DFT results

compound	case	method	min. d(H–Ru), adsorbate H to surface Ru [Å]
atomic H adsorbed on clean Ru(10$\bar{1}$0)	adsorbate surface density 1.09 × 10¹⁸ m⁻²	rev-vdW-DF2	1.87